Simulation summary

HSE06 run on Gd2 Pt5 Si2 [P4/mmm, #123] finished: aggregate shear-wave velocity VS = 2.005 km/s, elastic Debye temperature θD = 259.0 K
PBEsol run on B4P3As [P3m1] finished: aggregate shear-wave velocity VS = 6.504 km/s, elastic Debye temperature θD = 926.6 K
r2SCAN run on Co1 Nb5 Zn4 [P4/mmm, #123] finished: aggregate shear-wave velocity VS = 2.876 km/s, elastic Debye temperature θD = 382.7 K
MACE-MPA-0 (machine-learned potential) run on Cu1 Ni2 Ti5 [P4/mmm, #123] finished: aggregate shear-wave velocity VS = 2.475 km/s, elastic Debye temperature θD = 341.2 K
HSE06 run on Ag1 Ba1 Na1 Se2 [Cmme, #67], on the lattice of BaAgCuSe2 finished: aggregate shear-wave velocity VS = 1.906 km/s, elastic Debye temperature θD = 218.5 K
PBEsol run on Co1 Mo1 Si1 [P4/nmm, #129] finished: aggregate shear-wave velocity VS = 3.892 km/s, elastic Debye temperature θD = 558.4 K
PET-MAD-S 1.6 (machine-learned potential) run on Cu2 Ge1 S1 Te3 Zn1 [Aem2, #39] finished: aggregate shear-wave velocity VS = 2.042 km/s, elastic Debye temperature θD = 232.8 K
MACE-MPA-0 (machine-learned potential) run on Al1 Bi1 Ga2 N4 [Aem2, #39] finished: aggregate shear-wave velocity VS = 2.705 km/s, elastic Debye temperature θD = 381.7 K
PBEsol run on Co2 Mg2 Pb1 [P4/mbm, #127] finished: aggregate shear-wave velocity VS = 2.102 km/s, elastic Debye temperature θD = 273.4 K
PBEsol run on Ca1 Co1 Ni3 O8 [R3̄m, #166] finished: aggregate shear-wave velocity VS = 3.179 km/s, elastic Debye temperature θD = 471.2 K
PBEsol run on Pd1 Y1 [Cmcm, #63], on the lattice of YCu finished: aggregate shear-wave velocity VS = 2.047 km/s, elastic Debye temperature θD = 249.8 K
PBEsol run on Au1 Sc1 Sn1 [P6₃/mmc, #194] finished: aggregate shear-wave velocity VS = 1.518 km/s, elastic Debye temperature θD = 187.5 K